DFT results

Formula; Space group; System; Method; Result; measured
hexagonal vanadium disilicide; -; -; r2SCAN+rVV10; "modulus of rigidity (G) 165 GPa; Young modulus 384 GPa"; shear modulus 142 GPa, Young's modulus 331 GPa
Zn3TeS2; Cc; neutral V_{S} center; r2SCAN+rVV10; change in total supercell magnetisation on introducing a vacancy 0.00 Bohr magnetons; -
MnNi4Zn3; P4/mmm; -; r2SCAN; "modulus of rigidity (G) 58 GPa; Young modulus 157 GPa"; -
ordered Mg0.5Cd0.5Te; P-4m2; As_{Te} center; r2SCAN+rVV10, against HSE06's band edges; "acceptor level above the VBM 0.62 eV; ionization energy of the deepest defect level, measured from the nearer band edge 0.62 eV"; -
Bi8V7MoO32; C2; -; r2SCAN; "modulus of rigidity (G) 37 GPa; Young modulus 98 GPa"; -
orthorhombic copper zinc silicon sulfide; -; -; HSE06; energy cost of the most favourable interchange of two atoms of different species 0.24 eV; -
YCoAl2; Cmcm; compare: mixture; RPBE against the same mixture relaxed again; RPBE formation energy with respect to the mixture of competing phases -25 meV/atom; -
BaLa2Te3 (10-13) surface; P-3m1; -; r2SCAN+rVV10; workfunction 2.2 eV; -
BaVTeO6; P-31c; -; HSE06; calculated smallest direct band-gap energy Eg,dir 3.20 eV; -
Nd3CuGe3; C2/m; -; r2SCAN; heat of formation -0.8 eV per atom; -
Cu8Ti15TaO40; P1; -; HSE06; "calculated density 4.97 g/cm3; energy above the lowest-energy combination of other phases 68 meV/atom"; -
ordered SnTe0.875S0.125; R3m; -; r2SCAN+rVV10; cell volume per atom 31 Å³/atom; -